{"formula": "O vacancy with 2 neighbouring Al substituted for 2 Hf, in the near-interface region of the monoclinic HfO₂(001)/amorphous SiO₂ stack", "case": "d = 0.2 Å from interface 1 into m-HfO₂", "xc": "HISS", "remark": "one site in one model; involves a charge at which the stack's own anions bond to each other; its depth differs with its charge; the same calculation in HSE06 missed its lab check", "(+2/+1) charge transition level above the VBM of monoclinic HfO₂ [eV]": 1.29}